Simulation summary

We ran DFT-PBE on the point defect Te_Sb (next to 1 Ga and 3 In) in trigonal In2GaAsSb2 (P3m1, no. 156) (1 of 8 replaced) and found that its computed E_LUMO − E_HOMO is 0.000 eV.

When N substituting for O in Ba2MnMoO6 (Fm-3m) (16.7% N) is calculated with PBE+U, the cell spin magnetic moment is 4 μ_B and the largest single-site spin moment (m_max) is 3.223 μ_B.